Computed values

[r2SCAN meta-GGA] Ta1 Ti1 W2 [Imm2]: heat of formation = -0.1 eV atom⁻¹
[r²SCAN+SOC] In5 N2 P1 Sb2 [Imm2] (remark: doubtful: it includes the strain energy of another functional's geometry): heat of formation = 0.0 eV atom⁻¹
[r2SCAN meta-GGA] Cu4TaNb3O12 [C2]: heat of formation = -2.2 eV atom⁻¹
[SevenNet-l3i5 (machine-learned potential)] Pt1 Ti1 Zn1 [Cmcm]: heat of formation = -0.7 eV atom⁻¹
[MACE-MPA-0 (machine-learned potential)] Br1 Cl1 O4 Pb2 Sb2 [Amm2]: heat of formation = -1.4 eV atom⁻¹
[HSE06 hybrid DFT] Mg1 Pb2 Se4 Sn1 [C2/m]: heat of formation = -0.7 eV atom⁻¹
[MACE-MPA-0 (machine-learned potential)] Ge1 In2 S1 [I-42d]: heat of formation = -0.2 eV atom⁻¹
[rVV10] Al2 Br1 Cl2 I3 [P1]: heat of formation = -1.3 eV atom⁻¹
[GGA-PBEsol] Hf7 Ir1 [I4/mmm]: heat of formation = -0.1 eV atom⁻¹
[r2SCAN meta-GGA] Cl1 F1 Rb1 [I4/mmm]: heat of formation = -2.0 eV atom⁻¹
[r²SCAN+D3(BJ)] MoVS2Se2 [P-6m2]: heat of formation = -0.9 eV atom⁻¹
[BEEF-vdW] Al1 Cu1 La4 [P4/mmm]: heat of formation = -0.2 eV atom⁻¹
[r2SCAN meta-GGA] Ge4Te7Se [P3m1]: heat of formation = 0.1 eV atom⁻¹
[PET-OMat-S (machine-learned potential)] Mo2 Ta5 [R-3m]: heat of formation = -0.1 eV atom⁻¹
[LAK] Cu2 Ni1 Sr1 [R3m] (remark: doubtful: it includes the strain energy of another functional's geometry): heat of formation = 0.0 eV atom⁻¹
[GGA-PBEsol] Ba2SnPbO6 [R3]: heat of formation = -2.0 eV atom⁻¹
[DFT-LDA] F2 K3 Rb3 Te2 [Fmmm]: heat of formation = -1.8 eV atom⁻¹
[LAK] Ag2 Br2 Hg1 I2 [P1] (remark: doubtful: it includes the strain energy of another functional's geometry): heat of formation = -0.6 eV atom⁻¹
[vdW-DF2] SrCaRh2Ge2 [P4mm] (remark: doubtful: it includes the strain energy of another functional's geometry): heat of formation = -0.6 eV atom⁻¹
[GGA-PBEsol] Al1 Sb1 V6 [Pm-3]: heat of formation = -0.2 eV atom⁻¹
[BLYP] Zn2Cd4Te5Se [Cm] (remark: doubtful: it includes the strain energy of another functional's geometry): heat of formation = -0.5 eV atom⁻¹
[r2SCAN meta-GGA] Hg1 Se2 Sn1 [P4/mmm]: heat of formation = -0.3 eV atom⁻¹
[GGA-PBEsol] IrNiCu2Al4 [Pmmm]: heat of formation = -0.5 eV atom⁻¹
[r2SCAN meta-GGA] Ag2 Cs2 S3 Se1 Zr1 [P1]: heat of formation = -1.2 eV atom⁻¹